| crystal | case | method | net Bader charge of the adsorbate [e] | shift in the local vacuum level above the surface upon adsorption [eV] |
|---|---|---|---|---|
| SiH2(NEt2)2 adsorbed on Si(100)-(2×1), with one H on each dimer atom | coverage 0.42 per nm², intact | r2SCAN+rVV10 | 0.00 | -0.19 |